Calculated properties

Compound & Space group & Case & Functional & Remark & Result & measured \\
\hline
HgN2O6 & P4_2/nmc, tetragonal & - & r2SCAN+D4 & - & magnetic moment per atom 0.00 Bohr magnetons per atom & - \\
SrB5C2N2H3 & Cmc21 & - & r2SCAN & - & formation energy per atom -0.64 eV atom⁻¹ & - \\
wurtzite beryllium selenide & - & start: r²SCAN & GW (G0W0@r2SCAN) & - & computed bandgap 4.84 eV & BeSe (F-43m): band gap = 4.0 eV \\
NH4CuF3 (ammonium copper trifluoride) & I4/mcm, tetragonal & - & r2SCAN & - & density 3.42 g cm⁻³; cohesive energy per atom 3.54 eV atom⁻¹; DOS at the Fermi level 0.105 per eV per atom & - \\
N21O14Ti29 & R-3, rhombohedral & - & r2SCAN & - & bulk modulus K 174 GPa & - \\
Ag13Cu4I15Te3 & Pmm2, orthorhombic & - & r2SCAN+rVV10 & - & magnetic moment per atom 0.00 Bohr magnetons per atom & - \\
gamma-Ca2SiO4 & Pnma & - & r2SCAN+rVV10 & - & magnetic moment per atom 0.00 Bohr magnetons per atom & - \\
As32NiOs15 & C2/m, monoclinic & - & r2SCAN & - & shear modulus 128 GPa; Young's modulus 309 GPa & - \\
Be3ClLi4O12V3 & P-43n, cubic & - & r2SCAN+U & - & density 2.52 g cm⁻³; formation energy with respect to competing phases -16 meV per atom & - \\
Bi4In2S9 (01-11) surface & P-3c1, trigonal & - & r2SCAN+rVV10 & perhaps lowered by a distortion & γ_surf 0.41 J/m2 & - \\
MgO3Zn2 & Cmc2_1, orthorhombic & gap: HSE06, wavelength: 589, thickness: 500 & r2SCAN with independent particles and HSE06's gap, where absorption reaches 1 per μm & - & optical absorption edge taken at α = 1 μm⁻¹ 3.45 eV & - \\
Bi2Ca6S9 & P-31m, trigonal & - & r2SCAN+rVV10 & - & density 3.80 g cm⁻³; formation energy with respect to competing phases 39 meV per atom; cohesive energy per atom 4.56 eV atom⁻¹ & - \\